Calculated properties

compound; space group; functional; volume [Å³/atom]
Mg3Hf2ZrNi3; Amm2, No. 38; r²SCAN; 17
CuIn2Sb2; P21/c, No. 14; r²SCAN; 24
Sc8MgZn3Ga4; Pm-3m, No. 221; PBEsol; 18
Mg2Zn3Se5; I-4m2, No. 119; PBEsol; 24